{"formula": "amorphous In-Ga oxide (In:Ga = 1:1)", "case": "In atom (bonded to 4 O at 2.02 to 2.09 Å), defect-free, quenched sample 1", "xc": "r2SCAN meta-GGA", "remark": "such values missed their lab check, which had only other elements; a learned potential made the glass", "quadrupole coupling constant C_Q of ¹¹⁵In [MHz]": 257, "quadrupolar asymmetry": 0.33}
{"formula": "a-InGaZnO4 (cooling rate 3 K/ps)", "case": "In atom (bonded to 6 O at 2.07 to 2.31 Å), no defects, quench #2", "xc": "HSE06 on r2SCAN geometries", "remark": "such values missed their lab check, which had only other elements; a learned potential made the glass", "quadrupole coupling constant C_Q of ¹¹⁵In [MHz]": -244}
{"formula": "amorphous indium gallium zinc oxide with an atomic ratio of In:Ga:Zn = 3:1:2", "case": "In atom (bonded to 5 O; 3.87 Å from the defect) at an O vacancy (charge 0; the missing O was bonded to 3 In; nearest metals In at 1.8 Å, In at 1.8 Å, In at 2.1 Å, Ga at 3.6 Å and Zn at 3.7 Å)", "xc": "r2SCAN meta-GGA", "remark": "such values missed their lab check, which had only other elements; a learned potential made the glass", "quadrupole coupling constant C_Q of ¹¹⁵In [MHz]": 242, "quadrupolar asymmetry": 0.83}
{"formula": "amorphous InGaO_x (In/Ga = 3/1)", "case": "In atom (neighbours O at 2.08, 2.16, 2.22, 2.24 and 2.31 Å; H at 1.96 Å; nearest metal In at 3.04 Å; 1.96 Å from the defect) at an O vacancy holding one H (charge +1; as H on metal; the missing O was bonded to 3 In and 1 Ga; nearest metals In at 2.0 Å, In at 2.2 Å, In at 2.3 Å, Ga at 2.9 Å and In at 3.7 Å)", "xc": "LAK on r2SCAN geometries", "remark": "such values missed their lab check, which had only other elements; a learned potential made the glass", "quadrupole coupling constant C_Q of ¹¹⁵In [MHz]": -200, "quadrupolar asymmetry": 0.32}
{"formula": "amorphous-phase In2O3", "case": "In atom (bonded to 6 O at 2.07 to 2.27 Å), no defects, quench #3", "xc": "HSE06 on r2SCAN geometries", "remark": "such values missed their lab check, which had only other elements; a learned potential made the glass", "quadrupole coupling constant C_Q of ¹¹⁵In [MHz]": -157}
{"formula": "amorphous InZnO_x (In/Zn = 1/3)", "case": "In atom (bonded to 5 O; to 6 O without the defect; 2.57 Å from the defect) at interstitial H (charge -1; as a hydroxyl; nearest metals Zn at 2.2 Å, In at 2.4 Å, Zn at 2.5 Å, In at 2.6 Å and Zn at 2.6 Å)", "xc": "r2SCAN meta-GGA", "remark": "such values missed their lab check, which had only other elements; a learned potential made the glass; it may ionize in a larger cell; metals trap two of the electrons, and in HSE06 such forms are almost never as stable as charge +1; includes a lasting rearrangement of the glass", "quadrupole coupling constant C_Q of ¹¹⁵In [MHz]": -167, "quadrupolar asymmetry": 0.79}
{"formula": "amorphous In-Ga-Zn oxide (In:Ga:Zn = 4:2:3)", "case": "In atom (bonded to 5 O; to 6 O without the defect; 2.30 Å from the defect) at an O vacancy (charge +2; the missing O was bonded to 4 In; nearest metals In at 2.3 Å, In at 2.3 Å, In at 2.6 Å, In at 2.6 Å and In at 3.3 Å)", "xc": "HSE06 on r2SCAN geometries", "remark": "such values missed their lab check, which had only other elements; a learned potential made the glass", "quadrupole coupling constant C_Q of ¹¹⁵In [MHz]": -218}
{"formula": "amorphous In-Ga-Zn oxide (In:Ga:Zn = 4:1:1)", "case": "In atom (bonded to 6 O; 3.54 Å from the defect) at interstitial H (charge +1; as a hydroxyl; nearest metals Zn at 2.4 Å, In at 2.5 Å, In at 2.6 Å, In at 2.7 Å and In at 2.7 Å)", "xc": "r2SCAN meta-GGA", "remark": "such values missed their lab check, which had only other elements; a learned potential made the glass; the sign means little, as η is near 1", "quadrupole coupling constant C_Q of ¹¹⁵In [MHz]": -78, "quadrupolar asymmetry": 0.99}
{"formula": "amorphous indium gallium zinc oxide with an atomic ratio of In:Ga:Zn = 2:2:1", "case": "In atom (bonded to 5 O at 2.07 to 2.31 Å), no defects, quench #5", "xc": "r2SCAN with semicore states", "remark": "such values missed their lab check, which had only other elements; a learned potential made the glass", "quadrupole coupling constant C_Q of ¹¹⁵In [MHz]": 97}